## amorphous Ga-Zn-O with Ga:Zn = 1:5, H atom (of a hydroxyl; nearest O at 0.970 and 2.76 Å; its O has Zn at 1.98 Å (which has 4 O), Zn at 2.02 Å (4 O), Zn at 2.06 Å (4 O)) at interstitial H (charge -1; as a hydroxyl; nearest metals Zn at 2.5 Å, Zn at 2.5 Å, Zn at 2.6 Å, Zn at 2.6 Å and Zn at 3.1 Å)
HSE06 on r2SCAN geometries results
remark: such values missed their lab check, which had only other elements; a learned potential made the glass; metals trap two of the electrons, and in HSE06 such forms are almost never as stable as charge +1; includes a lasting rearrangement of the glass
²H NMR quadrupolar coupling parameter C_Q: 0.289 MHz
η (EFG): 0.01

## amorphous InGaZnO_x (In/Ga/Zn molar ratio 3/1/2), H atom (of a hydroxyl; nearest O at 0.973 and 2.07 Å; its O has In at 2.13 Å (which has 5 O), In at 2.16 Å (6 O)) at interstitial H (charge +1; as a hydroxyl; nearest metals In at 2.6 Å, In at 2.7 Å, Ga at 2.9 Å, In at 3.0 Å and Ga at 3.1 Å)
LAK on r2SCAN geometries results
remark: such values missed their lab check, which had only other elements; a learned potential made the glass
²H NMR quadrupolar coupling parameter C_Q: 0.271 MHz
η (EFG): 0.04